DFT results

[r2SCAN] fergusonite-type samarium orthotantalate (remark: 4f levels left out): theoretical direct band gap = 4.80 eV; vs experimental value: optical gap = 3.68 eV (diffuse reflectance)
[r2SCAN] EuCuSF (P4/nmm): theoretical direct band gap = 0.43 eV
[HSE06] trigonal Mg2CaCl6 (No. 162): theoretical direct band gap = 6.76 eV
[r2SCAN] cubic SnSi10N12 (No. 217): theoretical direct band gap = 4.32 eV